Calculated properties

With perturbation theory (r2SCAN), we obtain for ordered MgTe<sub>0.75</sub>Se<sub>0.25</sub> in P-43m (temperature: 300, bands: hse06, carriers: electrons, doping: 19) an AMSET input high-frequency relative permittivity of 4.8. With r²SCAN, we obtain for a (332)-oriented Al1 Be1 Ta4 surface in P4/mcc a work function of 4.39 eV. Calculations on Mg1 P4 Si2 Zn1 in I-4 (start: r²SCAN) with G₀W₀@r2SCAN yield a smallest vertical quasi-particle gap at the G₀W₀ level with an r²SCAN reference of 2.20 eV and an energy difference between the lowest direct and fundamental quasiparticle gaps (G₀W₀, r²SCAN starting point) of 0.00 eV. Calculations on Hf3 Li1 S6 in P-3m1 with G₀W₀@r2SCAN yield a quasiparticle band narrowing at the Fermi energy (G₀W₀ on top of r²SCAN) of -8 %, an occupied bandwidth from G₀W₀ on top of r²SCAN of 0.51 eV and a G0W0 quasiparticle weight at the Fermi level (r2SCAN starting point) of 0.658. With r²SCAN, we obtain for Te1 Zr7 in Fm-3m a volume of 22.6 Å^3/atom. Calculations on Ca1 Sc2 Se4 in Fd-3m with DD-r2SCANH with spin-orbit coupling yield a DD-r2SCANH minimum direct gap minus fundamental gap of 0.00 eV. Calculations on Cd1 Li2 S4 Sn1 in I-42m with r2SCAN+rVV10 yield a κ<sub>L</sub> along a at room temperature (BTE, r2SCAN) of 8.73 W m⁻¹ K⁻¹, a lattice thermal conductivity along the b axis at room temperature (BTE, r2SCAN) of 8.73 W m⁻¹ K⁻¹, a lattice thermal conductivity κ<sub>L</sub> in the c direction at room temperature from the phonon BTE with the r2SCAN functional of 4.54 W m⁻¹ K⁻¹, a Λ<sub>50</sub> at room temperature (phonon BTE, r2SCAN) of 65.4 nm, a directionally averaged lattice thermal conductivity κ<sub>l</sub> at room temperature for a monoisotopic composition (Peierls–Boltzmann equation, r2SCAN) of 7.62 W m⁻¹ K⁻¹ and a relative weight of four-phonon processes in the scattering of heat-conducting phonons at room temperature from r2SCAN with van der Waals interactions of 15.2 %. With strained cells' stresses (r2SCAN+rVV10), we obtain for Cd1 Na2 S4 Sn1 in I-4 a longitudinal elastic modulus (AMSET input) of 37 GPa. Calculations on Lu2UO6 in Immm with Boltzmann equation in r2SCAN yield a wave-like tunneling fraction of the lattice thermal conductivity at room temperature from the Boltzmann transport equation with r2SCAN of 9.02 %, a κ<sub>L</sub>,max/κ<sub>L</sub>,min at room temperature (r2SCAN, BTE) of 1.04, a minimum over directions of the lattice thermal conductivity κ<sub>l</sub> at room temperature from r2SCAN Boltzmann transport of 8.13 W m⁻¹ K⁻¹, an average frequency-normalised phonon linewidth at room temperature (Boltzmann transport, r2SCAN) of 3.14 % and an average lattice thermal conductivity at room temperature from the Boltzmann transport equation with r2SCAN of 8.25 W m⁻¹ K⁻¹. Calculations on Al1 Nb3 O9 in Pmc2<sub>1</sub> with r²SCAN yield a computed E<sub>g</sub> of 3.11 eV. With r2SCANh, we obtain for fergusonite LaNbO<sub>4</sub> in C2/c a formation energy per atom of -3.45 eV atom⁻¹. With r²SCAN, we obtain for B1 Ir6 Ta2 in Fm-3m a compression modulus of 332 GPa.